Calculations on the reaction O-GaMe2* + H2O → O-GaMe(OH)* + CH4 (co-reactant's ligand exchange; following O-H* + GaMe3 → O-GaMe2* + CH4; the grafted Ga is bonded to one O and one OH of the surface) on hydroxylated β-Ga₂O₃(010) with 5.8 terminal and 5.8 bridging OH/nm² (cell cross-section 1.37 nm² parallel to the surface) with RPBE//r2SCAN+rVV10 (remark: not checked against measurements) yield an adsorption energy before reaction (negative if bound) of -0.07 eV, a reaction energy (from the separated reactants to the separated products) of -0.96 eV, a reaction energy (from the separated reactants to the separated products, at the best site found) of -1.63 eV, a reaction energy (from the separated reactants to the adsorbed products, before desorption) of -0.89 eV and a desorption energy of the gaseous product of -0.07 eV.

With ωB97X-D3(BJ), we obtain for the first-order saddle point on the gas-phase potential energy surface for MoOF₄ + C₆H₅OH → MoO(OC₆H₅)F₃ + HF (singlet path; second reactant: a molecular model of a phenolic hydroxyl; surface modeled: an oxidised carbon mask, or a resist) a magnitude of the imaginary frequency of 699 cm-1 and a total Hirshfeld charge on the first reactant's atoms of -0.08 e.

Calculations on the gas-phase dissociative ionization e⁻ + InOF → InF + O⁺ + 2 e⁻ with r2SCAN-D4//ωB97X-D3(BJ) (remark: not checked against measurements) yield a thermochemical threshold energy at 0 K of 15.88 eV.

With PBE0-D3(BJ), we obtain for gaseous cyclo[CH(SiH3)CHCHCHCH] a dipole moment of 0.35 D, a HOMO energy of -6.51 eV, a calculated HOMO-LUMO gap of 5.84 eV, a zero-point energy of 284.3 kJ/mol and a standard entropy at 298 K of 328 J/(mol K).

Calculations on the reaction [C4H9S]* + Ru(chd)(CO)3 → [C4H9S]Ru(chd)(CO)2* + CO (Ru(chd)(CO)3 = tricarbonyl(1,3-cyclohexadiene)ruthenium) at a full inhibitor layer of butanethiol (bound by BuSH → C4H9S* + ½ H2; 5.6 per nm²) on pristine TiN(100) (cell footprint 1.78 nm²) with r2SCAN+rVV10 (remark: not checked against measurements; from a constrained structure, not a true saddle; the reference layer relaxed to a lower form) yield a transition-state energy (relative to the separated reactants) of 5.19 eV.

With BEEF-vdW + harmonic transition-state theory on rescaled rev-vdW-DF2 geometries and vibrations, we obtain for outward diffusion of O at the Ir(111) surface (the most weakly bound atom of an adsorbed layer of 10.3 O atoms/nm² (6 per cell), with the others left on the surface, from its most stable site up to 2.15 Å deep to that on the surface) (remark: not checked against measurements; the saddle leads to a state with a displaced host atom) a log10 of the rate constant in s⁻¹ (200 °C) of 11.1, a log10 of the rate constant in s⁻¹ (300 °C) of 11.5 and a log10 of the rate constant in s⁻¹ (400 °C) of 11.7.

Calculations on intact adsorbed GaCl3 on hydroxylated alpha-phase Al₂O₃ (0001) with 15.3 × 10¹⁴ bridging OH groups per cm² (surface coverage 0.73 nm⁻²) with r2SCAN on r2SCAN+rVV10 geometries yield a shift of the vacuum level by the adsorbate (relative to the adsorbate-free surface) of 1.14 eV.

Calculations on the reaction HfCp2Me2 → C12H15Hf* + H* (by C-H scission; HfCp2Me2 = bis(cyclopentadienyl)dimethylhafnium) on clean Cu(111) surface (cell footprint 0.88 nm²) with r2SCAN+rVV10 yield a C-H distance at the transition state (a bond that the reaction breaks) of 1.70 Å and a lower bound on the transition state's imaginary frequency of 990 cm-1.